First-principles data

AlB2-type ZrB$_{2}$ by AM05 → density of states within about 0.4 eV of the Fermi energy 0.104 states/eV per atom